First-principles data

Sr₆CaHfB₆O₁₈ (R-3)
functional: HSE06 hybrid DFT
theoretical smallest direct gap: 6.50 eV
theoretical Eg^SOC: 6.45 eV
theoretical spin-orbit-corrected direct band-gap energy: 6.49 eV

IrRh₄Ni₃ (C2/m)
functional: r2SCAN meta-GGA
3d-projected local density of states at the Fermi level per eV per nickel atom: 1.06
4d-projected local density of states at the Fermi level per eV per rhodium atom: 1.08
5d-projected local density of states at the Fermi level per eV per iridium atom: 0.88

ThB₄ (P4/mbm)
functional: r2SCAN meta-GGA
ratio of absorption cross-section to particle volume for a small sphere suspended in water at wavelengths of 400 to 700 nm: 18 μm²/μm³
ratio of absorption cross-section to particle volume for a small sphere suspended in water at wavelengths of 700 to 1350 nm: 7.9 μm²/μm³

La2NSe (R-3m)
functional: r2SCAN meta-GGA
5d-projected local density of states at the Fermi level per eV per lanthanum atom: 0.71
4f-projected local density of states at the Fermi level per eV per lanthanum atom: 0.10
2p-projected local density of states at the Fermi level per eV per nitrogen atom: 0.056
4p-projected local density of states at the Fermi level per eV per selenium atom: 0.075

Lu2CuO4 (I4/mmm)
functional: r2SCAN meta-GGA
bulk modulus B: 172 GPa

GaZnNiMn (F-43m)
functional: r2SCAN meta-GGA
number of 4s electrons per gallium atom in filled states: 1.4
centre of gravity of the occupied Ga 4s states with respect to the Fermi energy: -7.70 eV
number of 4p electrons per gallium atom in filled states: 3.1
centre of gravity of the occupied Ga 4p states with respect to the Fermi energy: -4.01 eV

InAuPd (I4mm)
functional: r2SCAN meta-GGA
second-order elastic constant C11: 129 GPa
second-order elastic constant C12: 130 GPa
second-order elastic constant C13: 131 GPa
second-order elastic constant C33: 172 GPa
second-order elastic constant C44: 37.2 GPa
second-order elastic constant C66: 46.0 GPa

Al₄Au₃CuBa₂ (P-4m2)
functional: r2SCAN meta-GGA
absorptive part of the interband relative permittivity at 3 eV: 6.5
absorptive part of the interband relative permittivity at 5 eV: 6.0